Simulation summary

Within DFT-PBEsol, Al5PAs4 [R3m] (under biaxial strain of -1% in the (0001) plane) (remark: without LO-TO splitting) is found to have an ω_max(Γ) of 438 cm⁻¹.
Ga7P4Sb3 [Cm] was studied in PET-MAD-S 1.6 (machine-learned potential) (remark: without LO-TO splitting), where its ω_max(Γ) equals 358 cm⁻¹.
Within PBE+D3(BJ), CsCl-type LiHg [Pm-3m] (remark: without LO-TO splitting) is found to have an ω_max(Γ) of 285 cm⁻¹.
Within PET-OMat-S (machine-learned potential), RbKLu2S4 [C2/m] (remark: without LO-TO splitting) is found to have an ω_max(Γ) of 273 cm⁻¹.